Calculated properties

Formula	Symmetry	Functional	Result
Ce2N2Te	I4/mmm	r2SCAN shifted to the HSE06 gap + SOC	refractive index at 589 nm (across c) 4.06; refractive index at 589 nm (along c) 4.09
CsPbGaF6	P312	r2SCAN shifted to the HSE06 gap + SOC	refractive index at 589 nm (across c) 1.54; refractive index at 589 nm (along c) 1.50
C3H5N13O2	C2/c	r2SCAN+rVV10 shifted to the HSE06 gap	refractive index at 589 nm (at 7° from c) 1.69; refractive index at 589 nm (along b) 1.83; refractive index at 589 nm (nearly perpendicular to the bc plane) 1.96
CsCdBr2F	P4/mmm	r2SCAN+rVV10 shifted to the HSE06 gap	refractive index at 589 nm (across c) 1.91; refractive index at 589 nm (along c) 1.77